First-principles data

Q: What does r²SCAN+rVV10 give for the band of the Si-H stretch of SiH2 bonded to Cl and Si (2 modes per cell) at the reacting site after the step SiH3Cl(g) → SiH2Cl* + H* (at the two atoms of one dimer (bare Si and bare Si)) on pristine Si(001)(2×1) (2.4 nm² supercell) (remark: the product may have lower forms)?
A: The position of the band's lowest-lying mode in the harmonic approximation is 2191 cm^-1, the max. harmonic freq. in the band is 2224 cm^-1, the band position in the harmonic approximation with the electric vector perpendicular to the surface is 2223 cm^-1 and the harmonic vibrational frequency (E ∥ surface) is 2196 cm^-1.

Q: What does r²SCAN+rVV10 give for the band of the torsion of CH3 bonded to N (3 modes per cell) at the reacting site after the step O-H* + HfCp(NMe2)3 → O-Hf(C5H5)(NMe2)2* + HNMe2 on hydroxylated α-cristobalite SiO2(101) (single silanols, 4.9 OH/nm²) (1.6 nm² supercell) (remark: such values missed their lab check in r2SCAN+rVV10; the product may have lower forms; less sure, as it couples to atoms that were held)?
A: The position of the band's lowest-lying mode in the harmonic approximation is 303 cm^-1, the max. harmonic freq. in the band is 350 cm^-1, the band position in the harmonic approximation with the electric vector perpendicular to the surface is 336 cm^-1 and the harmonic vibrational frequency (E ∥ surface) is 315 cm^-1.